{"formula": "calcium magnesium disilicate diopside", "xc": "HSEsol", "remark": "of the electrons alone, at long wavelengths", "optical index n": 1.68, "Δn": 0.0332, "observed": "refractive index = 1.65 (diopside, at 589 nm, single value listed), size of the birefringence = 0.029 (diopside, at 589 nm)"}
{"formula": "CaGa2O4", "sg": "Pna21", "xc": "PBE0", "remark": "of the electrons alone, at long wavelengths", "optical index n": 1.76, "Δn": 0.0397, "observed": "CaGa2O4 (phase not stated): refractive index = 1.751 (at 589 nm, least principal value)"}